DFT results

* PbSrH4 [P4/nmm]: HSE06@PBE theoretical direct gap E_g,dir 1.284 eV
* NbSi5C3Ge3 [P3m1], +3.6% biaxial strain in the (0001) plane: GFN1-xTB (tight binding) electronic density of states near the Fermi level (within about 0.4 eV) 0.502 states/eV per atom, energy difference ΔE with respect to the unstrained lattice 19.40 meV per atom, ⟨σ_∥⟩ (tension positive) 4.923 GPa
* H4CaMgO4 [C2/m]: PBE+D3(BJ) average volume per atom 9 Å3/atom
* Na2F [P-3m1]: GGA-PBE (remark: without LO-TO splitting) ω_max(Γ) 227 1/cm